Within HSE06 hybrid DFT, substitutional Ni on the S site in freestanding 1T-SnS2 monolayer (remark: a further charge may be stable; a charge is only barely stable) is found to have a charge state with the lowest formation energy at midgap E_F of 1 e, a maximum stable charge state of 2 e and a minimum stable charge state of -1 e.
substitutional Os on the Pt site in freestanding 1T-PtS2 monolayer was studied in dielectric-dependent range-separated hybrid r2SCAN, where its charge state with the lowest formation energy at midgap E_F equals 0.00 e, its maximum stable charge state equals 1 e and its minimum stable charge state equals -1 e.